Relaxed structures from a DFT study of ZrCp(NMe2)3 adsorbed on hydroxylated wurtzite ZnO(10-10), with 3.0 terminal OH, 3.0 bridging OH and 3.0 H2O per nm²

They can include metastable forms and reference structures, such as a clean host or a free molecule. Learned potentials proposed many of the starting structures, and made any amorphous part.

A slab (C11H55N3O80Zn64Zr), relaxed in r2SCAN+rVV10 with the first 88 atoms held:
214
Lattice="12.9027 0 0 0 10.3924 0 0 0 38" pbc="T T F"
H 1.854 4.167 5.003
H 8.318 4.17 5.008
H 1.847 9.373 5
H 8.319 9.37 5.009
H 6.069 4.037 5.57
H 12.515 4.037 5.569
H 6.075 9.238 5.571
H 12.517 9.236 5.568
O 1.286 4.003 5.761
O 5.088 4.026 5.765
O 7.744 4.007 5.762
O 11.533 4.026 5.764
O 1.282 9.206 5.76
O 5.092 9.226 5.764
O 7.747 9.205 5.763
O 11.533 9.224 5.76
H 4.942 3.122 6.176
H 11.389 3.121 6.174
H 4.946 8.321 6.171
H 11.388 8.32 6.169
H 1.544 2.453 6.562
H 7.999 2.456 6.565
H 1.546 7.647 6.561
H 8.002 7.651 6.565
O 4.84 1.925 7.349
O 11.291 1.925 7.347
Zn 1.596 5.087 7.326
Zn 8.048 5.091 7.327
O 4.841 7.121 7.347
O 11.292 7.121 7.347
Zn 1.595 10.286 7.326
Zn 8.048 10.287 7.33
Zn 4.858 0.016 7.388
Zn 11.307 0.016 7.384
O 1.598 1.899 7.387
O 8.049 1.902 7.389
Zn 4.857 5.213 7.388
Zn 11.308 5.212 7.388
O 1.599 7.095 7.386
O 8.051 7.097 7.39
Zn 3.285 2.573 8.286
Zn 6.37 2.577 8.334
Zn 9.738 2.574 8.288
Zn 12.822 2.575 8.333
O 3.223 4.545 8.29
O 9.675 4.546 8.292
Zn 3.287 7.769 8.285
Zn 6.372 7.772 8.333
Zn 9.739 7.77 8.288
Zn 12.823 7.772 8.332
O 3.223 9.742 8.289
O 9.676 9.742 8.292
O 0.008 4.541 8.365
O 6.46 4.542 8.366
O 0.007 9.737 8.365
O 6.46 9.737 8.367
O 3.217 1.942 10.145
O 9.669 1.943 10.146
O 3.217 7.139 10.144
O 9.669 7.139 10.147
O 0 1.941 10.18
O 6.451 1.942 10.181
Zn 0.002 5.164 10.217
Zn 3.221 5.161 10.169
Zn 6.453 5.164 10.218
Zn 9.673 5.161 10.171
O 0 7.138 10.18
O 6.451 7.138 10.181
Zn 0.001 10.359 10.217
Zn 3.221 10.357 10.169
Zn 6.452 10.36 10.218
Zn 9.673 10.357 10.171
Zn 1.617 2.58 11.08
Zn 4.825 2.575 11.082
Zn 8.068 2.58 11.08
Zn 11.278 2.576 11.082
O 1.624 4.546 11.136
O 4.824 4.545 11.131
O 8.075 4.546 11.136
O 11.277 4.545 11.132
Zn 1.617 7.777 11.079
Zn 4.826 7.771 11.081
Zn 8.068 7.777 11.08
Zn 11.279 7.772 11.082
O 1.623 9.742 11.136
O 4.824 9.74 11.131
O 8.075 9.743 11.136
O 11.276 9.74 11.132
O 8.051 1.964 12.949
O 8.053 7.156 12.942
O 1.603 1.962 12.952
O 4.839 1.964 12.957
O 11.294 1.956 12.954
Zn 1.617 5.195 12.988
Zn 4.833 5.179 12.992
Zn 8.048 5.189 12.989
Zn 11.29 5.191 12.977
O 1.61 7.162 12.961
O 4.822 7.153 12.959
O 11.307 7.162 12.962
Zn 1.615 10.383 12.99
Zn 4.835 10.382 12.982
Zn 8.061 10.389 12.986
Zn 11.294 10.376 12.983
Zn 3.219 2.6 13.876
Zn 6.451 2.587 13.911
Zn 9.668 2.58 13.87
Zn 12.901 2.577 13.902
O 0.002 4.555 13.916
O 3.213 4.574 13.937
O 6.449 4.56 13.931
O 9.673 4.552 13.889
Zn 0.014 7.777 13.927
Zn 3.219 7.763 13.931
Zn 6.442 7.778 13.892
Zn 9.666 7.782 13.86
O 3.223 9.737 13.9
O 0.003 9.754 13.926
O 6.453 9.756 13.909
O 9.675 9.755 13.905
O 3.208 1.936 15.71
O 9.666 1.961 15.722
Zn 9.727 5.188 15.726
O 6.458 7.176 15.747
O 9.667 7.153 15.705
Zn 3.305 10.356 15.743
O 6.466 1.943 15.776
O 12.89 1.964 15.783
Zn 3.321 5.226 15.796
Zn 6.359 5.215 15.8
Zn 12.818 5.2 15.754
O 0.019 7.163 15.814
O 3.203 7.182 15.809
Zn 6.394 10.363 15.771
Zn 9.75 10.389 15.75
Zn 12.839 10.377 15.782
Zn 4.828 2.622 16.65
Zn 1.625 2.494 16.717
Zn 11.264 2.632 16.689
O 1.592 4.525 16.697
O 4.83 4.509 16.712
O 8.065 4.516 16.68
O 11.276 4.546 16.72
Zn 8.061 7.684 16.743
Zn 11.261 7.84 16.656
O 1.614 9.702 16.686
O 8.08 9.701 16.691
O 11.287 9.745 16.745
O 4.844 9.754 16.738
Zn 8.069 2.513 16.753
Zn 4.868 7.823 16.817
Zn 1.637 7.688 16.853
H 8.128 5.083 17.498
H 8.124 10.247 17.516
H 1.668 10.297 17.485
H 1.583 4.997 17.554
H 11.142 5.694 17.794
H 4.768 0.564 17.862
H 11.187 0.553 17.912
H 4.873 5.878 18.093
O 1.923 1.4 18.285
O 8.401 1.446 18.328
O 4.617 1.461 18.302
O 11.044 1.456 18.329
O 8.393 6.612 18.311
O 11.036 6.599 18.254
O 4.925 6.796 18.412
H 3.638 1.467 18.484
H 10.057 1.471 18.514
H 10.061 6.638 18.487
H 0.453 6.655 18.644
O 1.411 6.797 18.605
H 2.65 3.953 18.86
H 3.592 9.591 18.889
H 1.325 1.569 19.018
H 7.695 6.708 18.968
H 7.829 1.615 19.081
H 1.94 9.101 19.309
H 0.171 3.381 19.383
H 3.822 7.412 19.455
C 2.945 9.246 19.699
C 2.74 4.233 19.917
H 3.454 5.079 19.945
H 12.395 8.53 19.886
N 3.461 7.991 20.269
H 5.441 8.723 20.289
H 3.242 3.403 20.434
C 0.467 3.572 20.429
N 1.477 4.587 20.53
H 11.539 6.079 20.482
H 2.914 10.021 20.468
C 12.578 8.006 20.813
H 0.811 2.615 20.857
H 12.471 3.868 20.97
Zr 1.774 6.533 21.015
C 4.723 8.272 20.981
C 12.123 6.71 21.132
H 5.135 7.342 21.365
H 4.55 8.962 21.806
C 0.425 8.489 21.914
H 0.905 9.455 21.983
C 12.581 6.392 22.433
H 2.935 3.966 22.493
N 3.051 6.063 22.606
C 0.406 7.497 22.922
H 12.418 5.463 22.959
C 3.328 4.746 23.141
H 3.215 8.067 23.248
H 4.409 4.579 23.268
C 3.481 7.056 23.566
H 4.57 7.038 23.724
H 0.886 7.56 23.885
H 2.87 4.615 24.135
H 3.016 6.888 24.552
